| Compound | System | Theory | Remark | Dissociation energy at 0 K [eV] |
|---|---|---|---|---|
| the gas-phase dissociation SnCl2(OMe2)⁺ → SnCl(OMe2) + Cl⁺ | - | ωB97M-V//ωB97X-D3(BJ) | not checked against measurements | 8.39 |
| the gas-phase dissociation GaMe2(iBu)⁺ → GaMe(iBu)⁺ + CH3 | - | ωB97M-V//ωB97X-D3(BJ) | not checked against measurements | 0.83 |
| gas-phase dissociation C6H5I⁻ → C6H4I (SMILES Ic1[c]cccc1) + H⁻ | parent molecule: iodobenzene | ωB97M-V//ωB97X-D3(BJ) | not checked against measurements | 4.49 |
| unimolecular decomposition of isolated SiN⁺ to Si and N⁺ | parent molecule: silicon mononitride | ωB97M-V//ωB97X-D3(BJ) | not checked against measurements | 9.36 |
| gas-phase dissociation In(hfac)⁺ → In + hfac⁺ (rearranged) | hfac: hexafluoroacetylacetonato | ωB97M-V//ωB97X-D3(BJ) | not checked against measurements | 5.32 |
| the gas-phase dissociation SiFBr3⁻ → SiBr3⁻ + F | - | ωB97M-V//ωB97X-D3(BJ) | not checked against measurements | 4.28 |
| gas-phase dissociation TaCl3(NEtMe)⁺ → TaCl3 + NEtMe⁺ (rearranged) | - | ωB97M-V//ωB97X-D3(BJ) | not checked against measurements; a ground state's spin is unsure; spin-contaminated | 2.48 |
| H atom loss from gas-phase GaH2F⁻ to give GaHF⁻ | - | ωB97M-V//ωB97X-D3(BJ) | not checked against measurements | 2.03 |
| gas-phase dissociation BuPO3H2⁺ (rearranged) → CH3CH2CH2CH2PO2OH⁺ (rearranged) + H | parent molecule: butylphosphonic acid | ωB97M-V//ωB97X-D3(BJ) | not checked against measurements | 3.66 |
| the gas-phase dissociation Ir(O2CH)⁻ (rearranged) → Ir⁻ + O2CH | - | ωB97M-V//ωB97X-D3(BJ) | not checked against measurements; a ground state's spin is unsure | 3.82 |
| gas-phase dissociation Si(O)Me⁻ → SiMe + O⁻ | - | ωB97M-V//ωB97X-D3(BJ) | not checked against measurements | 6.53 |
| neutral loss of Br from rearranged gaseous MnBr3⁺ yielding the fragment ion MnBr2⁺ | - | ωB97M-V//ωB97X-D3(BJ) | not checked against measurements; spin-contaminated | 1.90 |